Simulation summary

Formula & Space group & Method & States at the Fermi level per eV per atom of its element (Ce 5d) & States at the Fermi level per eV per atom of its element (Ce 4f) & States at the Fermi level per eV per atom of its element (Co 3d) & States at the Fermi level per eV per atom of its element (Ge 4s) & States at the Fermi level per eV per atom of its element (Ge 4p) \\
\hline
monoclinic Ce$_2$CoGe & P2$_1$/m & r2SCAN meta-GGA & 0.60 & 1.19 & 0.20 & 0.015 & 0.18 \\